RbCuMn$_{3}$S$_{4}$ (space group Cmme)
functional: r²SCAN
largest atomic moment: 3.93 μB
magnetisation: 0.00 T
lead of parallel spins over the best other order: -414 meV per magnetic atom

strontium disilicide (space group Cmmm)
functional: r²SCAN
density: 3.46 g/cm³
energy above competing phases: 46 meV/atom
cohesive energy: 4.09 eV/atom
states at Fermi level: 0.37 per eV per atom
experimental value: SrSi2 (cubic, P4332): density = 3.35 g/cm³

TbIrPt2Ge4 (space group C2/m)
functional: r²SCAN
remark: 4f moments left out
net moment: 0.00 μB/atom

Cs$_{3}$TeI (space group R3c)
functional: r²SCAN
volume: 68.9 Å³/atom

Ba$_{3}$Y$_{4}$O$_{9}$ (space group R32)
functional: r²SCAN
bulk modulus: 110 GPa

Ra$_{2}$AcBiO$_{6}$ (space group I4/m)
functional: r²SCAN
calculated band gap: 2.57 eV

CsTaBr2Cl4 (space group C2/c)
functional: G0W0@r²SCAN
calculated excess of the least direct gap over the band gap by G0W0, before the exciton: 0.08 eV

NpGa6 (space group I4/mcm)
functional: r²SCAN
calculated band gap: 0.00 eV